Relaxed structures from a DFT study of In on Ge's site at the 90° Shockley partial in Ge (Fd-3m)

They can include metastable forms and reference structures, such as a clean host or a free molecule. Learned potentials proposed many of the starting structures, and made any amorphous part.

The defect in the dipole's cell (Ge575In, charge +1), relaxed in r2SCAN:
576
Lattice="19.6782 -19.7375 0.0104 21.9969 19.7375 -0.0297 0 0 16.0607" pbc="T T T"
Ge 20.499 -16.856 0.015
Ge 22.784 -16.022 0.014
Ge 15.726 -13.571 0.012
Ge 22.687 -13.562 0.009
Ge 18.045 -12.742 0.013
Ge 24.967 -12.701 0.007
Ge 11.007 -10.301 0.016
Ge 18.014 -10.271 0.009
Ge 24.934 -10.259 0.002
Ge 20.337 -9.453 0.006
Ge 20.369 -6.987 0.007
Ge 15.727 -6.161 0.002
Ge 22.693 -6.165 0.002
Ge 29.548 -6.225 0.014
Ge 8.615 -6.145 0.008
Ge 29.586 -3.794 0.021
Ge 8.531 -3.667 -0.002
Ge 15.831 -3.689 0.004
Ge 22.804 -3.7 0.004
Ge 3.834 -2.876 0.02
Ge 18.202 -2.88 0.002
Ge 25.136 -2.879 -0.006
Ge 18.521 -0.426 0.01
Ge 1.134 0.414 0.029
Ge 20.854 0.415 -0.01
Ge 35.506 2.801 0.005
Ge 7.674 2.92 -0.004
Ge 21.155 2.87 0.001
Ge 14.361 3.021 0.016
Ge 30.63 3.571 0.017
Ge 23.503 3.698 -0.001
Ge 37.812 3.695 -0.007
Ge 16.663 3.765 0.003
Ge 30.652 6.079 0.011
Ge 16.725 6.203 0.005
Ge 23.615 6.163 -0.002
Ge 32.998 6.929 -0.009
Ge 19.031 7.007 -0.003
Ge 25.956 6.971 0
Ge 25.987 9.444 -0.003
Ge 12.158 9.464 -0.016
Ge 19.051 9.457 -0.001
Ge 14.461 10.258 0.019
Ge 21.355 10.282 -0.008
Ge 28.318 10.261 0.008
Ge 14.429 12.695 0.05
Ge 21.317 12.743 -0.01
Ge 28.292 12.741 -0.005
Ge 16.718 13.522 -0.02
Ge 23.624 13.564 -0.012
Ge 23.525 16.027 -0.013
Ge 18.893 16.838 -0.02
Ge 31.87 -3.044 0.088
Ge 3.498 -0.411 0.082
Ge 7.953 0.45 0.072
Ge 13.925 0.643 0.275
In 32.437 -0.575 0.668
Ge 11.605 0.651 1.305
Ge 34.845 -0.582 1.823
Ge 11.043 3.003 1.843
Ge 12.197 -6.085 1.943
Ge 12.234 -3.579 1.876
Ge 24.342 0.4 1.939
Ge 8.718 7.068 1.94
Ge 17.037 -16.857 2.02
Ge 19.335 -16.019 2.023
Ge 19.227 -13.558 2.017
Ge 26.123 -13.524 1.999
Ge 14.497 -12.801 2.018
Ge 21.532 -12.735 2.015
Ge 14.497 -10.302 2.01
Ge 21.496 -10.274 2.011
Ge 28.376 -10.244 1.982
Ge 16.834 -9.466 2.018
Ge 30.693 -9.489 2.003
Ge 9.839 -9.438 2.024
Ge 23.8 -9.441 2.012
Ge 30.686 -7.067 2.006
Ge 16.87 -6.984 2.021
Ge 23.827 -6.986 2.011
Ge 9.845 -6.928 2.012
Ge 19.214 -6.172 2.016
Ge 26.137 -6.17 2.001
Ge 5.036 -3.687 2.034
Ge 19.324 -3.702 2.021
Ge 26.235 -3.712 2.006
Ge 35.233 -2.983 2.019
Ge 21.672 -2.877 2.008
Ge 28.545 -2.906 2.033
Ge 7.359 -2.827 2.042
Ge 14.675 -2.817 1.988
Ge 21.968 -0.419 1.99
Ge 28.79 -0.431 1.988
Ge 17.489 0.422 2.039
Ge 39.368 0.414 1.982
Ge 4.265 2.889 2.015
Ge 17.721 2.881 2.014
Ge 24.663 2.857 1.993
Ge 34.156 3.51 2.008
Ge 27.058 3.639 1.987
Ge 20.042 3.703 2.009
Ge 6.512 3.769 1.981
Ge 13.274 3.898 1.996
Ge 34.154 6.038 1.996
Ge 27.133 6.124 1.996
Ge 20.15 6.164 2.006
Ge 13.301 6.305 2.01
Ge 29.494 6.921 2.035
Ge 15.612 7.034 2.012
Ge 22.469 6.992 2.003
Ge 29.508 9.426 2.011
Ge 15.613 9.465 2.021
Ge 22.504 9.458 2.003
Ge 17.907 10.283 2.005
Ge 24.825 10.279 2.001
Ge 17.863 12.731 2.001
Ge 24.799 12.748 1.999
Ge 20.155 13.558 1.998
Ge 27.119 13.581 2.001
Ge 20.048 16.012 1.989
Ge 22.333 16.848 1.991
Ge 22.018 19.313 1.998
Ge 32.976 -6.261 2.097
Ge 32.949 -3.829 2.118
Ge 15.176 -0.384 2.085
Ge 4.674 0.435 2.087
Ge 31.678 2.777 2.131
Ge 7.086 -0.355 2.197
Ge 31.036 0.398 2.551
Ge 11.742 -0.356 3.606
Ge 11.13 -2.765 3.91
Ge 35.841 0.364 3.863
Ge 9.89 3.854 3.865
Ge 9.873 6.279 3.924
Ge 20.509 -16.85 4.03
Ge 22.791 -16.012 4.032
Ge 15.725 -13.581 4.02
Ge 22.687 -13.557 4.023
Ge 18.044 -12.75 4.023
Ge 24.977 -12.728 4.017
Ge 11.006 -10.303 4.027
Ge 18.016 -10.282 4.021
Ge 24.936 -10.281 4.014
Ge 20.336 -9.462 4.019
Ge 27.231 -9.463 3.997
Ge 13.332 -9.43 4.008
Ge 20.369 -6.998 4.019
Ge 27.232 -7.033 4.007
Ge 13.349 -6.925 3.986
Ge 29.543 -6.298 4.008
Ge 22.687 -6.17 4.016
Ge 8.684 -6.057 4.03
Ge 15.709 -6.132 4.026
Ge 29.565 -3.888 4.021
Ge 36.331 -3.781 4.038
Ge 22.792 -3.711 4.014
Ge 15.786 -3.649 4.035
Ge 8.672 -3.535 4.023
Ge 3.805 -2.885 4.03
Ge 18.179 -2.865 4.029
Ge 25.112 -2.89 4.008
Ge 3.478 -0.42 4.035
Ge 25.323 -0.431 4.001
Ge 38.219 -0.432 3.965
Ge 1.151 0.423 4.011
Ge 20.868 0.414 4.032
Ge 27.629 0.374 3.959
Ge 28.161 2.809 4.039
Ge 35.494 2.825 3.988
Ge 14.296 2.91 3.981
Ge 21.166 2.871 4.012
Ge 7.623 3.018 4.015
Ge 16.608 3.71 4.016
Ge 23.515 3.696 3.999
Ge 37.812 3.688 3.991
Ge 16.703 6.166 4.018
Ge 23.626 6.166 4.005
Ge 32.995 6.926 4.011
Ge 19.012 6.984 4.01
Ge 25.97 6.979 3.999
Ge 12.163 7.07 4.015
Ge 19.04 9.438 4.008
Ge 12.153 9.491 4.019
Ge 26.005 9.46 4.002
Ge 14.469 10.242 4.038
Ge 21.344 10.27 4.01
Ge 28.342 10.296 4.01
Ge 21.309 12.731 4.006
Ge 28.34 12.793 4.003
Ge 16.724 13.516 4.028
Ge 23.613 13.554 4.004
Ge 23.505 16.014 3.998
Ge 18.901 16.844 4.001
Ge 18.498 -0.41 4.086
Ge 14.035 0.446 4.065
Ge 30.636 6.105 4.091
Ge 14.448 12.667 4.065
Ge 31.794 -2.98 4.158
Ge 30.594 3.607 4.155
Ge 8.052 0.63 4.298
Ge 31.194 -0.642 4.782
Ge 10.362 0.64 5.34
Ge 28.877 -0.647 5.779
Ge 34.904 -0.451 5.95
Ge 10.926 2.981 5.872
Ge 17.019 -16.864 6.035
Ge 19.322 -16.029 6.038
Ge 19.219 -13.566 6.034
Ge 26.122 -13.508 6.039
Ge 14.548 -12.744 6.027
Ge 21.525 -12.744 6.033
Ge 14.522 -10.264 6.014
Ge 21.486 -10.284 6.029
Ge 28.384 -10.254 6
Ge 23.79 -9.46 6.021
Ge 30.686 -9.458 6.034
Ge 9.836 -9.443 6.036
Ge 16.854 -9.449 6.026
Ge 16.884 -6.978 6.023
Ge 23.808 -7.011 6.024
Ge 30.678 -7.034 6.038
Ge 9.844 -6.938 6.034
Ge 19.224 -6.169 6.025
Ge 26.113 -6.209 6.015
Ge 12.191 -6.092 6.009
Ge 26.169 -3.773 6.021
Ge 5.019 -3.707 6.027
Ge 19.335 -3.706 6.025
Ge 12.221 -3.588 5.984
Ge 28.468 -3.029 6.007
Ge 21.679 -2.877 6.023
Ge 35.172 -2.924 6.021
Ge 7.323 -2.821 6.019
Ge 21.965 -0.421 6.039
Ge 24.29 0.424 6.022
Ge 39.384 0.412 5.959
Ge 4.27 2.901 6.028
Ge 17.707 2.872 6.026
Ge 24.629 2.877 6.022
Ge 13.236 3.742 5.998
Ge 20.038 3.696 6.017
Ge 27.001 3.687 6.018
Ge 34.314 3.665 6.026
Ge 6.523 3.793 6.043
Ge 34.225 6.142 6.015
Ge 13.27 6.189 6.006
Ge 20.147 6.16 6.018
Ge 27.108 6.159 6.021
Ge 8.733 7.049 5.958
Ge 15.579 6.986 6.027
Ge 22.471 6.982 6.013
Ge 15.598 9.428 6.041
Ge 22.503 9.447 6.014
Ge 29.494 9.465 6.033
Ge 17.901 10.243 6.021
Ge 24.825 10.265 6.012
Ge 17.874 12.686 6.017
Ge 24.794 12.735 6.008
Ge 20.155 13.553 6.014
Ge 27.111 13.564 6.009
Ge 20.06 16.013 6.008
Ge 22.346 16.849 6.01
Ge 22.059 19.32 5.994
Ge 32.98 -6.261 6.075
Ge 32.947 -3.834 6.117
Ge 14.631 -2.816 6.067
Ge 6.808 -0.382 6.128
Ge 4.506 0.432 6.067
Ge 17.318 0.427 6.096
Ge 31.986 2.806 6.13
Ge 29.457 6.981 6.058
Ge 14.893 -0.347 6.203
Ge 32.624 0.393 6.44
Ge 10.23 -0.389 7.619
Ge 10.855 -2.802 7.917
Ge 27.905 0.347 7.856
Ge 36.039 0.372 7.93
Ge 9.892 3.842 7.912
Ge 20.507 -16.853 8.046
Ge 22.79 -16.017 8.045
Ge 15.729 -13.567 8.042
Ge 22.693 -13.557 8.04
Ge 18.048 -12.74 8.043
Ge 24.974 -12.692 8.037
Ge 11.005 -10.297 8.046
Ge 18.015 -10.27 8.039
Ge 24.945 -10.248 8.033
Ge 13.34 -9.456 8.024
Ge 20.337 -9.452 8.037
Ge 27.248 -9.431 8.008
Ge 13.374 -6.967 8.001
Ge 20.368 -6.987 8.038
Ge 27.267 -6.989 8.023
Ge 15.726 -6.16 8.033
Ge 22.691 -6.165 8.033
Ge 29.576 -6.189 8.042
Ge 8.615 -6.142 8.039
Ge 36.321 -3.793 8.007
Ge 8.532 -3.666 8.029
Ge 15.829 -3.689 8.035
Ge 22.796 -3.701 8.036
Ge 18.199 -2.88 8.033
Ge 25.125 -2.878 8.025
Ge 18.514 -0.426 8.043
Ge 25.492 -0.429 7.962
Ge 38.348 -0.434 7.986
Ge 20.844 0.417 8.026
Ge 28.199 2.814 7.983
Ge 35.519 2.813 8.035
Ge 7.675 2.92 8.026
Ge 21.15 2.871 8.032
Ge 14.361 3.019 8.046
Ge 23.495 3.702 8.03
Ge 37.824 3.702 8.026
Ge 16.664 3.76 8.032
Ge 30.644 6.093 8.04
Ge 16.727 6.198 8.033
Ge 23.611 6.166 8.029
Ge 9.866 6.265 7.966
Ge 32.994 6.934 8.019
Ge 12.166 7.038 8.008
Ge 19.032 7.003 8.029
Ge 25.951 6.976 8.03
Ge 25.984 9.447 8.027
Ge 12.159 9.461 8.013
Ge 19.053 9.453 8.031
Ge 14.462 10.254 8.046
Ge 21.357 10.279 8.023
Ge 28.313 10.273 8.039
Ge 21.321 12.739 8.02
Ge 28.29 12.749 8.025
Ge 16.724 13.507 8.012
Ge 23.627 13.562 8.019
Ge 23.528 16.024 8.018
Ge 18.898 16.832 8.012
Ge 29.608 -3.742 8.05
Ge 3.836 -2.877 8.052
Ge 3.509 -0.411 8.115
Ge 1.151 0.417 8.065
Ge 7.953 0.45 8.102
Ge 30.616 3.588 8.06
Ge 14.433 12.69 8.073
Ge 31.923 -2.979 8.165
Ge 13.926 0.641 8.305
Ge 32.493 -0.637 8.71
Ge 11.605 0.649 9.335
Ge 34.801 -0.632 9.768
Ge 12.233 -3.578 9.907
Ge 11.043 3.002 9.873
Ge 19.23 -13.557 10.048
Ge 26.124 -13.524 10.029
Ge 14.499 -12.798 10.048
Ge 21.534 -12.733 10.045
Ge 14.497 -10.3 10.04
Ge 21.498 -10.272 10.041
Ge 28.376 -10.246 10.011
Ge 16.834 -9.465 10.048
Ge 30.692 -9.493 10.029
Ge 23.801 -9.44 10.041
Ge 30.682 -7.073 10.034
Ge 23.829 -6.985 10.04
Ge 9.844 -6.926 10.042
Ge 19.213 -6.171 10.046
Ge 26.139 -6.168 10.03
Ge 12.197 -6.083 9.974
Ge 26.23 -3.713 10.033
Ge 35.224 -3.023 10.038
Ge 21.667 -2.876 10.04
Ge 14.675 -2.816 10.02
Ge 21.959 -0.419 10.025
Ge 28.784 -0.447 9.976
Ge 24.328 0.406 9.975
Ge 39.385 0.418 10.01
Ge 4.267 2.888 10.046
Ge 17.719 2.881 10.046
Ge 24.655 2.861 10.024
Ge 34.167 3.525 10.03
Ge 27.048 3.646 10.018
Ge 20.04 3.703 10.042
Ge 6.513 3.77 10.011
Ge 13.274 3.896 10.027
Ge 34.154 6.049 10.022
Ge 27.128 6.13 10.026
Ge 20.149 6.163 10.038
Ge 13.301 6.303 10.039
Ge 15.614 7.028 10.04
Ge 22.468 6.993 10.036
Ge 8.718 7.068 9.969
Ge 29.504 9.437 10.039
Ge 15.616 9.457 10.046
Ge 22.504 9.457 10.035
Ge 17.909 10.279 10.036
Ge 24.825 10.279 10.033
Ge 17.867 12.727 10.034
Ge 24.8 12.748 10.031
Ge 20.158 13.554 10.028
Ge 27.119 13.582 10.034
Ge 20.051 16.007 10.021
Ge 22.335 16.845 10.022
Ge 22.03 19.311 10.027
Ge 17.045 -16.856 10.051
Ge 19.34 -16.017 10.054
Ge 9.838 -9.435 10.054
Ge 16.87 -6.984 10.052
Ge 32.973 -6.283 10.119
Ge 5.037 -3.686 10.066
Ge 19.321 -3.702 10.053
Ge 28.542 -2.912 10.065
Ge 7.361 -2.827 10.074
Ge 15.174 -0.384 10.119
Ge 4.681 0.436 10.119
Ge 17.487 0.422 10.074
Ge 31.7 2.762 10.131
Ge 29.485 6.937 10.058
Ge 32.953 -3.858 10.173
Ge 7.091 -0.355 10.228
Ge 31.075 0.35 10.408
Ge 11.74 -0.356 11.638
Ge 11.13 -2.765 11.941
Ge 35.794 0.349 11.859
Ge 9.89 3.853 11.895
Ge 15.723 -13.584 12.05
Ge 24.976 -12.728 12.047
Ge 24.935 -10.282 12.044
Ge 20.337 -9.461 12.048
Ge 27.23 -9.465 12.026
Ge 13.332 -9.43 12.038
Ge 20.371 -6.996 12.048
Ge 27.231 -7.035 12.037
Ge 13.349 -6.925 12.016
Ge 29.542 -6.304 12.037
Ge 22.689 -6.167 12.045
Ge 29.567 -3.895 12.05
Ge 22.796 -3.707 12.042
Ge 25.117 -2.884 12.036
Ge 25.351 -0.425 12.017
Ge 38.198 -0.436 11.958
Ge 1.158 0.424 12.039
Ge 27.669 0.374 11.976
Ge 35.486 2.82 12.009
Ge 14.295 2.91 12.012
Ge 21.166 2.871 12.045
Ge 7.623 3.018 12.045
Ge 16.607 3.711 12.049
Ge 23.514 3.697 12.034
Ge 37.807 3.683 12.017
Ge 16.702 6.167 12.05
Ge 23.625 6.167 12.037
Ge 9.873 6.277 11.953
Ge 32.996 6.924 12.04
Ge 19.012 6.983 12.043
Ge 25.969 6.98 12.032
Ge 12.162 7.07 12.044
Ge 19.04 9.438 12.041
Ge 12.153 9.49 12.048
Ge 26.005 9.461 12.034
Ge 21.344 10.27 12.041
Ge 28.342 10.296 12.043
Ge 21.309 12.73 12.038
Ge 28.34 12.793 12.036
Ge 23.614 13.553 12.035
Ge 23.506 16.013 12.029
Ge 18.9 16.844 12.027
Ge 20.511 -16.85 12.061
Ge 22.793 -16.012 12.062
Ge 22.687 -13.558 12.053
Ge 18.043 -12.752 12.052
Ge 11.005 -10.304 12.056
Ge 18.016 -10.282 12.05
Ge 8.684 -6.057 12.062
Ge 15.709 -6.132 12.057
Ge 36.325 -3.768 12.08
Ge 15.786 -3.649 12.066
Ge 8.672 -3.535 12.055
Ge 3.806 -2.886 12.061
Ge 18.178 -2.865 12.062
Ge 3.482 -0.421 12.065
Ge 18.498 -0.41 12.121
Ge 14.032 0.447 12.097
Ge 20.869 0.414 12.069
Ge 28.162 2.814 12.061
Ge 30.595 3.608 12.149
Ge 30.635 6.101 12.094
Ge 14.472 10.231 12.06
Ge 14.453 12.651 12.086
Ge 16.721 13.523 12.052
Ge 31.804 -3.01 12.193
Ge 8.052 0.63 12.33
Ge 31.248 -0.645 12.687
Ge 10.361 0.64 13.372
Ge 28.939 -0.651 13.778
Ge 10.926 2.982 13.903
Ge 14.524 -10.262 14.044
Ge 28.38 -10.258 14.029
Ge 26.114 -6.206 14.045
Ge 12.19 -6.093 14.04
Ge 26.179 -3.767 14.045
Ge 12.22 -3.589 14.015
Ge 28.483 -3.03 14.038
Ge 34.89 -0.432 13.967
Ge 24.322 0.419 14.049
Ge 39.366 0.409 13.966
Ge 13.235 3.744 14.029
Ge 20.038 3.696 14.05
Ge 27.009 3.683 14.049
Ge 34.231 6.144 14.045
Ge 13.269 6.192 14.037
Ge 8.732 7.045 13.987
Ge 22.471 6.982 14.046
Ge 22.503 9.448 14.046
Ge 17.899 10.25 14.049
Ge 24.825 10.265 14.044
Ge 17.868 12.695 14.047
Ge 24.793 12.735 14.04
Ge 20.152 13.556 14.043
Ge 27.112 13.562 14.041
Ge 20.056 16.017 14.039
Ge 22.344 16.85 14.037
Ge 22.047 19.32 14.009
Ge 17.012 -16.865 14.061
Ge 19.317 -16.032 14.066
Ge 19.216 -13.568 14.064
Ge 26.12 -13.51 14.069
Ge 14.551 -12.741 14.057
Ge 21.523 -12.746 14.062
Ge 21.485 -10.285 14.059
Ge 23.789 -9.46 14.051
Ge 30.683 -9.463 14.063
Ge 9.838 -9.447 14.067
Ge 16.855 -9.447 14.055
Ge 16.887 -6.976 14.053
Ge 23.809 -7.009 14.053
Ge 30.674 -7.04 14.07
Ge 9.844 -6.941 14.065
Ge 32.985 -6.292 14.093
Ge 19.227 -6.168 14.054
Ge 32.941 -3.879 14.149
Ge 5.019 -3.708 14.059
Ge 19.339 -3.704 14.055
Ge 21.685 -2.875 14.053
Ge 35.148 -2.913 14.055
Ge 7.322 -2.822 14.051
Ge 14.63 -2.816 14.099
Ge 21.986 -0.421 14.066
Ge 4.504 0.431 14.098
Ge 17.317 0.428 14.128
Ge 31.98 2.831 14.102
Ge 4.269 2.901 14.059
Ge 17.707 2.874 14.059
Ge 24.637 2.874 14.051
Ge 34.313 3.669 14.051
Ge 6.522 3.791 14.074
Ge 20.147 6.161 14.05
Ge 27.113 6.155 14.05
Ge 15.577 6.99 14.058
Ge 29.466 6.962 14.082
Ge 15.596 9.432 14.072
Ge 29.498 9.451 14.059
Ge 6.806 -0.383 14.16
Ge 14.892 -0.347 14.235
Ge 32.611 0.446 14.337
Ge 10.23 -0.389 15.651
Ge 10.855 -2.803 15.948
Ge 27.962 0.34 15.886
Ge 9.892 3.843 15.943
Ge 27.236 -9.45 16.038
Ge 13.375 -6.968 16.031
Ge 36.308 -3.776 16.043
Ge 25.531 -0.434 15.991
Ge 38.344 -0.43 16.001
Ge 36.037 0.36 15.976
Ge 28.214 2.81 16.012
Ge 9.865 6.266 15.997
Ge 12.165 7.04 16.039
Ge 13.342 -9.457 16.054
Ge 27.247 -7.014 16.053
